Computed values

When BaV₂O₅(SeO₃) (Pnma) (gap: HSE06) is calculated with the Bethe-Salpeter equation (on r2SCAN's bands, from HSE06's gap), the excitation energy of the lowest bright exciton (using the HSE06 band gap) is 2.22 eV.